Computed values

[r2SCAN+D3(BJ)] Sr2SCl2 in R-3m: formation energy = -2.7 eV/atom
[DFT (LDA)] orthorhombic Sc4Bi3Te in Cmmm: formation energy = -1.0 eV/atom
[SevenNet-l3i5 (machine-learned potential)] MoFe2ScN in P4/mmm (remark: not the ground state): formation energy = -0.2 eV/atom
[HSE06+D3(BJ)] monoclinic Hf2H4Se3S in Cm: formation energy = -0.9 eV/atom
[vdW-DF-C09] rhombohedral Pb2HgSnTe4 in R3m (remark: doubtful: it includes the strain energy of another functional's geometry): formation energy = -0.3 eV/atom
[DFT-r2SCAN] tetragonal Mg2AgAu4 in I4/mmm: formation energy = -0.3 eV/atom
[DFT (LDA)] cubic SrMgIn2 in Fm-3m: formation energy = -0.4 eV/atom
[DFT-PBEsol] orthorhombic HfTi2Cu2NiAl3 in Amm2: formation energy = -0.4 eV/atom
[DFT-r2SCAN] cubic NiZnTe in F-43m: formation energy = -0.2 eV/atom
[MACE-MPA-0 (machine-learned potential)] Al4Se3S2 in C2/m: formation energy = -0.7 eV/atom
[r2SCAN+SOC] In3AlAs2Sb2 in Pmm2: formation energy = -0.3 eV/atom
[DFT-PBEsol] orthorhombic ordered LaTa0.5Nb1.5Co2 in C222: formation energy = -0.1 eV/atom
[DFT (LDA)] tetragonal PdNiGa in P4/nmm: formation energy = -0.5 eV/atom
[AM05] orthorhombic SrNiAuZn2 in Cmcm: formation energy = -0.3 eV/atom
[DFT-r2SCAN] triclinic Lu2Nb2S3O5 in P1: formation energy = -2.6 eV/atom
[DFT-PBEsol] orthorhombic ThOF2 in Pmmn: formation energy = -3.9 eV/atom; vs lab value: ThOF2 (phase not stated): formation enthalpy -401 kcal/mol (298 K)